First-principles data

formula & functional & result \\
\hline
orthorhombic magnesium dititanate (110)/sillenite-type Bi$_{12}$GeO$_{20}$(100) heterojunction & r²SCAN+rVV10 with HSE06 band edges & conduction-band offset (MgTi$_{2}$O$_{5}$ minus Bi$_{12}$GeO$_{20}$) 0.83 eV \\
film of tetragonal niobium arsenide (001) on t-ZrO$_{2}$(001) & r²SCAN+rVV10 & interfacial dipole 0.01 eV \\